Simulation summary

[r²SCAN+rVV10] ordered ZnGe₀.₅Si₀.₅P₂ (I4̄, tetragonal): total magnetic moment per atom = 0.0 Bohr magnetons per atom
[r2SCAN meta-GGA] O₆PdRuTi (Cmmm, orthorhombic): theoretical density = 6.12 g/cm3, energy relative to the most stable decomposition products = 30 meV atom⁻¹, E_coh per atom = 5.21 eV/atom, DOS(E_F) = 0.15 per eV per atom
[r2SCAN meta-GGA] Li₂Na₂O₆TeZn (C2/m, monoclinic): K_0 = 83 GPa
[r2SCAN meta-GGA] Ag₃FS (R3c, rhombohedral): total magnetic moment per atom = 0.0 Bohr magnetons per atom